Simulation summary

tetragonal La$_2$NiPtBi$_2$ (P$\bar{4}$m2, #115) / revTPSS (remark: doubtful: it includes the strain energy of another functional's geometry) / energy of mixing from LaNiBi and LaPtBi in the F-43m structure 11.11 meV/atom